Computed values

a-SiO2/a-InGaZnO4 interface with a nearby oxygen vacancy, d = 3.2 Å from interface 1 into a-SiO2, local coordination 2 × Si | DFT-r2SCAN (remark: one site in one model; shallow levels aren't counted; includes a wider rearrangement of the stack) | stable charge state across the a-InGaZnO4 band gap: 2 e
Ti_Ga + H near the interface of amorphous Al2O3 on amorphous InGaZnO4, z = 2.2 Å into amorphous InGaZnO4, with z = 0 at interface 1 | DFT-r2SCAN (remark: one site in one model; shallow levels aren't counted) | stable charge state across the a-InGaZnO4 band gap: 2 e